Calculated properties

| Formula | Symmetry | Case | Functional | Remark | Result |
|---|---|---|---|---|---|
| ReS3TeZr | P3m1 | - | optB88-vdW | - | density of states within about 0.2 eV of the Fermi energy 0.893 states/eV per atom |
| NbW2Mo | Pmmm | -0.5% biaxial strain in the (001) plane | DFT (PBE) | - | density of states within about 0.2 eV of the Fermi energy 0.432 states/eV per atom; ⟨vF⟩ 7.500 10⁵ m/s; average in-plane stress (tensile positive) -2.134 GPa |
| FeNiS2Sb2 | Pm | using the Nb2FeNiS2 cell parameters | DFT (PBE) | doubtful | density of states within about 0.2 eV of the Fermi energy 0.296 states/eV per atom |
| LuNbSe4 | - | sheet | DFT (PBE) | - | density of states within about 0.2 eV of the Fermi energy 0.157 states/eV per atom |